Computed values

Cd5ZnSe4Te2 (P3m1); PBEsol; cell length a 4.339 Å; lattice constant c 21.47 Å; ρ 5.685 g/cm^3; mean nearest-neighbour distance 2.631 Å
C12H10Cl2HgN2O4 (P-1); r2SCAN+D3(BJ); average electron effective mass 5.36 m0
Rh2CuAl4 (I4/mmm); PET-OMat-S (machine-learned potential); minimum optical phonon frequency ω_min at the Γ point (imaginary modes negative) 97.75 cm-1
ordered Cs0.5K2.5As (P3m1), on the lattice of CsK5P2; r2SCAN; bulk modulus K 18 GPa